amorphous indium gallium zinc oxide with an atomic ratio of In:Ga:Zn = 5:1:6, Zn atom (bonded to 5 O; to 6 O without the defect; 2.47 Å from the defect) at an O vacancy (charge +2; the missing O was bonded to 2 In and 2 Zn; nearest metals In at 2.2 Å, Zn at 2.5 Å, Zn at 2.5 Å, Zn at 2.9 Å and Zn at 3.2 Å) by r2SCAN (remark: such values missed their lab check; a learned potential made the glass; includes a lasting rearrangement of the glass) -> ⁶⁷Zn quadrupolar coupling constant C_Q 15.5 MHz, electric-field-gradient (EFG) asymmetry η 0.52
amorphous Ga-Zn oxide (Ga:Zn = 1:1), Zn atom (bonded to 4 O; to 5 O without the defect; 3.02 Å from the defect) at an O vacancy holding one H (charge -1; as H on metal; the missing O was bonded to 2 Ga and 1 Zn; nearest metals Ga at 1.9 Å, Zn at 2.1 Å, Ga at 2.6 Å, Zn at 3.0 Å and Zn at 3.1 Å) by r2SCAN (remark: such values missed their lab check; a learned potential made the glass; metals trap two of the electrons) -> ⁶⁷Zn quadrupolar coupling constant C_Q 35.2 MHz, electric-field-gradient (EFG) asymmetry η 0.25
amorphous ternary oxide containing indium and zinc in a mole ratio of 1 to 5, Zn atom (bonded to 4 O at 1.92 to 2.07 Å), quenched sample no. 3, free of defects by r2SCAN with semicore states (remark: such values missed their lab check; a learned potential made the glass) -> ⁶⁷Zn quadrupolar coupling constant C_Q 22.7 MHz
amorphous indium gallium zinc oxide with an atomic ratio of In:Ga:Zn = 5:1:3, Zn atom (neighbours O at 1.88, 1.89 and 2.02 Å; nearest metal Zn at 2.97 Å; 2.39 Å from the defect) at an O vacancy (charge +2; the missing O was bonded to 2 In and 2 Zn; nearest metals Zn at 2.4 Å, In at 2.6 Å, Zn at 2.6 Å, In at 2.7 Å and In at 3.3 Å) by LAK on r2SCAN geometries (remark: such values missed their lab check; a learned potential made the glass; includes a lasting rearrangement of the glass) -> ⁶⁷Zn quadrupolar coupling constant C_Q 50.0 MHz, electric-field-gradient (EFG) asymmetry η 0.66
low-density amorphous InGaZnO<sub>4</sub> (5.53 g/cm³), Zn atom (bonded to 4 O and 1 H; to 4 O without the defect; 1.81 Å from the defect) at an O vacancy holding two H (charge 0; as two H on metals; the missing O was bonded to 3 In and 1 Ga; nearest metals Ga at 1.9 Å, In at 2.3 Å, In at 2.4 Å, In at 2.8 Å and Zn at 3.3 Å) by HSE06 on r2SCAN geometries (remark: such values missed their lab check; a learned potential made the glass; includes a lasting rearrangement of the glass; the sign means little, as η is near 1) -> ⁶⁷Zn quadrupolar coupling constant C_Q 7.1 MHz
amorphous ternary oxide containing gallium and zinc in a mole ratio of 1 to 2, Zn atom (bonded to 4 O; 3.86 Å from the defect) at an O vacancy with one H 2.8 Å away (charge -1; as H on metal; the missing O was bonded to 3 Ga; the metals nearest to the vacant site are Ga at 1.5 Å, Ga at 1.6 Å, Ga at 2.5 Å, Zn at 3.3 Å and Zn at 3.7 Å) by LAK on r2SCAN geometries (remark: such values missed their lab check; a learned potential made the glass; metals trap two of the electrons, and in HSE06 such forms are almost never as stable as charge +1) -> ⁶⁷Zn quadrupolar coupling constant C_Q 28.2 MHz
amorphous Ga-Zn oxide (Ga:Zn = 1:5), Zn atom (bonded to 5 O at 2.00 to 2.21 Å), defect-free, quenched sample 3 by r2SCAN with semicore states (remark: such values missed their lab check; a learned potential made the glass) -> ⁶⁷Zn quadrupolar coupling constant C_Q 16.6 MHz
amorphous indium gallium zinc oxide with an atomic ratio of In:Ga:Zn = 1:1:2, Zn atom (bonded to 4 O; 3.68 Å from the defect) at interstitial H (charge +1; as a hydroxyl; nearest metals Ga at 2.5 Å, In at 2.6 Å, In at 2.7 Å, Ga at 2.9 Å and Zn at 3.0 Å) by LAK on r2SCAN geometries (remark: such values missed their lab check; a learned potential made the glass) -> ⁶⁷Zn quadrupolar coupling constant C_Q -28.4 MHz
amorphous In-Ga-Zn oxide (In:Ga:Zn = 2:3:1), Zn atom (bonded to 4 O; 3.82 Å from the defect) at an O vacancy (charge +2; the missing O was bonded to 2 In and 2 Ga; nearest metals Ga at 2.4 Å, In at 2.5 Å, Ga at 2.6 Å, In at 2.9 Å and In at 3.6 Å) by LAK on r2SCAN geometries (remark: such values missed their lab check; a learned potential made the glass) -> ⁶⁷Zn quadrupolar coupling constant C_Q 14.0 MHz
amorphous Ga-Zn oxide (Ga:Zn = 2:1), Zn atom (bonded to 4 O; to 3 O without the defect; 3.80 Å from the defect) at interstitial H (charge -1; as a hydroxyl; nearest metals Ga at 2.4 Å, Ga at 2.4 Å, Ga at 2.7 Å, Zn at 2.8 Å and Ga at 3.1 Å) by HSE06 on r2SCAN geometries (remark: such values missed their lab check; a learned potential made the glass; metals trap two of the electrons; includes a lasting rearrangement of the glass) -> ⁶⁷Zn quadrupolar coupling constant C_Q 20.1 MHz
amorphous ternary oxide containing indium and zinc in a mole ratio of 1 to 2, Zn atom (bonded to 3 O and 1 H; to 4 O without the defect; 1.73 Å from the defect) at an O vacancy with one H 3.9 Å away (charge -1; as H on metal; the missing O was bonded to 1 In and 3 Zn; the metals nearest to the vacant site are In at 1.7 Å, Zn at 1.8 Å, In at 2.4 Å, In at 2.5 Å and Zn at 3.2 Å) by LAK on r2SCAN geometries (remark: such values missed their lab check; a learned potential made the glass; it may ionize in a larger cell; metals trap two of the electrons, and in HSE06 such forms are almost never as stable as charge +1; includes a lasting rearrangement of the glass) -> ⁶⁷Zn quadrupolar coupling constant C_Q 19.5 MHz
amorphous ternary oxide containing gallium and zinc in a mole ratio of 5 to 1, Zn atom (bonded to 4 O; 2.54 Å from the defect) at an O vacancy (charge 0; the missing O was bonded to 2 Ga and 1 Zn; nearest metals Ga at 1.2 Å, Ga at 1.6 Å, Zn at 2.5 Å, Ga at 3.1 Å and Ga at 3.3 Å) by HSE06 on r2SCAN geometries (remark: such values missed their lab check; a learned potential made the glass) -> ⁶⁷Zn quadrupolar coupling constant C_Q 36.6 MHz
amorphous indium gallium zinc oxide with an atomic ratio of In:Ga:Zn = 1:4:1, Zn atom (bonded to 4 O; 2.73 Å from the defect) at an O vacancy (charge +2; the missing O was bonded to 1 In, 2 Ga and 1 Zn; nearest metals In at 2.4 Å, Ga at 2.5 Å, Zn at 2.7 Å, Ga at 2.8 Å and Zn at 3.2 Å) by HSE06 on r2SCAN geometries (remark: such values missed their lab check; a learned potential made the glass; includes a lasting rearrangement of the glass) -> ⁶⁷Zn quadrupolar coupling constant C_Q 39.7 MHz
amorphous In-Ga-Zn oxide (In:Ga:Zn = 3:2:1), Zn atom (bonded to 3 O; to 4 O without the defect; 2.47 Å from the defect) at an O vacancy (charge 0; the missing O was bonded to 1 Ga and 3 Zn; nearest metals Zn at 1.6 Å, Ga at 1.7 Å, Zn at 2.3 Å, Zn at 2.5 Å and In at 3.2 Å) by r2SCAN (remark: such values missed their lab check; a learned potential made the glass) -> ⁶⁷Zn quadrupolar coupling constant C_Q 55.7 MHz, electric-field-gradient (EFG) asymmetry η 0.23
amorphous indium gallium zinc oxide with an atomic ratio of In:Ga:Zn = 3:1:1, Zn atom (bonded to 4 O at 2.00 to 2.08 Å), quenched sample no. 7, free of defects by LAK on r2SCAN geometries (remark: such values missed their lab check; a learned potential made the glass) -> ⁶⁷Zn quadrupolar coupling constant C_Q 20.0 MHz
amorphous indium gallium zinc oxide with an atomic ratio of In:Ga:Zn = 2:1:1, Zn atom (bonded to 4 O; 2.59 Å from the defect) at interstitial H (charge +1; as a hydroxyl; nearest metals Zn at 2.6 Å, In at 2.7 Å, In at 3.0 Å, In at 3.0 Å and In at 3.0 Å) by LAK on r2SCAN geometries (remark: such values missed their lab check; a learned potential made the glass; includes a lasting rearrangement of the glass; the sign means little, as η is near 1) -> ⁶⁷Zn quadrupolar coupling constant C_Q -16.8 MHz
amorphous indium gallium zinc oxide with an atomic ratio of In:Ga:Zn = 1:3:6, Zn atom (bonded to 4 O; 3.13 Å from the defect) at an O vacancy (charge +2; the missing O was bonded to 3 In and 1 Zn; nearest metals Zn at 2.4 Å, In at 2.4 Å, In at 2.5 Å, In at 2.7 Å and In at 2.9 Å) by HSE06 on r2SCAN geometries (remark: such values missed their lab check; a learned potential made the glass; includes a lasting rearrangement of the glass) -> ⁶⁷Zn quadrupolar coupling constant C_Q 26.3 MHz
amorphous ternary oxide containing indium and zinc in a mole ratio of 1 to 3, Zn atom (bonded to 4 O at 1.93 to 2.00 Å), quenched sample no. 7, free of defects by r2SCAN with semicore states (remark: such values missed their lab check; a learned potential made the glass) -> ⁶⁷Zn quadrupolar coupling constant C_Q 17.8 MHz
amorphous indium gallium zinc oxide with an atomic ratio of In:Ga:Zn = 1:1:4, Zn atom (bonded to 4 O; 3.88 Å from the defect) at an O vacancy (charge 0; the missing O was bonded to 4 Zn; nearest metals Zn at 1.6 Å, Zn at 1.9 Å, Zn at 1.9 Å, Zn at 3.0 Å and In at 3.6 Å) by HSE06 on r2SCAN geometries (remark: such values missed their lab check; a learned potential made the glass; the sign means little, as η is near 1) -> ⁶⁷Zn quadrupolar coupling constant C_Q 17.5 MHz
amorphous indium gallium zinc oxide with an atomic ratio of In:Ga:Zn = 2:1:3, Zn atom (bonded to 4 O at 1.95 to 2.04 Å), quenched sample no. 7, free of defects by LAK on r2SCAN geometries (remark: such values missed their lab check; a learned potential made the glass) -> ⁶⁷Zn quadrupolar coupling constant C_Q -12.7 MHz
amorphous ternary oxide containing indium and zinc in a mole ratio of 2 to 1, Zn atom (bonded to 5 O at 2.02 to 2.24 Å), quenched sample no. 8, free of defects by r2SCAN with semicore states (remark: such values missed their lab check; a learned potential made the glass) -> ⁶⁷Zn quadrupolar coupling constant C_Q -14.9 MHz
amorphous indium gallium zinc oxide with an atomic ratio of In:Ga:Zn = 2:1:2, Zn atom (bonded to 4 O; 3.73 Å from the defect) at an O vacancy holding two H (charge +2; as one H on metal and a hydroxyl; the missing O was bonded to 3 In and 1 Zn; nearest metals Zn at 1.9 Å, In at 2.1 Å, In at 2.2 Å, Ga at 3.7 Å and In at 3.8 Å) by HSE06 on r2SCAN geometries (remark: such values missed their lab check; a learned potential made the glass) -> ⁶⁷Zn quadrupolar coupling constant C_Q 16.0 MHz
amorphous ternary oxide containing indium and zinc in a mole ratio of 5 to 1, Zn atom (bonded to 4 O at 1.93 to 1.99 Å), quenched sample no. 3, free of defects by r2SCAN with semicore states (remark: such values missed their lab check; a learned potential made the glass) -> ⁶⁷Zn quadrupolar coupling constant C_Q 19.4 MHz
amorphous In-Ga-Zn oxide (In:Ga:Zn = 1:3:2), Zn atom (bonded to 4 O at 1.94 to 2.15 Å), defect-free, quenched sample 8 by LAK on r2SCAN geometries (remark: such values missed their lab check; a learned potential made the glass) -> ⁶⁷Zn quadrupolar coupling constant C_Q 23.8 MHz
amorphous ternary oxide containing indium and zinc in a mole ratio of 1 to 1, Zn atom (bonded to 5 O; to 4 O without the defect; 3.02 Å from the defect) at an O vacancy (charge +2; the missing O was bonded to 2 In and 2 Zn; nearest metals In at 2.2 Å, Zn at 2.3 Å, Zn at 2.5 Å, In at 2.7 Å and Zn at 2.9 Å) by LAK on r2SCAN geometries (remark: such values missed their lab check; a learned potential made the glass; includes a lasting rearrangement of the glass) -> ⁶⁷Zn quadrupolar coupling constant C_Q -20.4 MHz
amorphous In-Ga-Zn oxide (In:Ga:Zn = 1:2:1), Zn atom (bonded to 5 O; 4.00 Å from the defect) at an O vacancy (charge 0; the missing O was bonded to 2 Ga and 2 Zn; nearest metals Ga at 1.3 Å, Zn at 1.8 Å, Zn at 2.0 Å, Ga at 2.4 Å and Ga at 3.2 Å) by HSE06 on r2SCAN geometries (remark: such values missed their lab check; a learned potential made the glass; includes a lasting rearrangement of the glass) -> ⁶⁷Zn quadrupolar coupling constant C_Q 7.9 MHz
amorphous indium gallium zinc oxide with an atomic ratio of In:Ga:Zn = 3:1:2, Zn atom (bonded to 5 O; 3.90 Å from the defect) at an O vacancy with one H 3.3 Å away (charge -1; as H on metal; the missing O was bonded to 3 In and 1 Zn; the metals nearest to the vacant site are In at 1.7 Å, In at 2.1 Å, In at 2.5 Å, In at 2.7 Å and Zn at 3.7 Å) by r2SCAN (remark: such values missed their lab check; a learned potential made the glass; it may ionize in a larger cell; metals trap two of the electrons, and in HSE06 such forms are almost never as stable as charge +1) -> ⁶⁷Zn quadrupolar coupling constant C_Q -23.2 MHz, electric-field-gradient (EFG) asymmetry η 0.35